a-InGaZnO (In:Ga:Zn = 1:4:1), Ga atom (neighbours O at 1.88, 1.92, 1.93, 1.95 and 1.97 Å; nearest metal Ga at 2.93 Å; 2.12 Å from the defect) at an O vacancy (charge +2; the missing O was bonded to 3 Ga; nearest metals Ga at 1.8 Å, Ga at 2.1 Å, Ga at 2.3 Å, In at 2.8 Å and Ga at 3.3 Å) by r²SCAN ΔSCF (remark: not checked against measurements; a learned potential made the glass; includes a lasting rearrangement of the glass; without the cell's charged background, about 0.2 eV higher per unit of positive charge) → Ga 2p XPS binding energy shift vs. the mean over Ga atoms in the defect-free film 0.10 eV
amorphous InGaZnO4 (cooled at 3 K/ps), Ga atom (neighbours O at 1.82, 1.82, 1.84 and 1.87 Å; nearest metal Zn at 2.99 Å), defect-free, quenched sample 5 by HSE06 ΔSCF on r²SCAN geometries (remark: not checked against measurements; a learned potential made the glass) → Ga 2p XPS binding energy shift vs. the mean over Ga atoms in the defect-free film -0.57 eV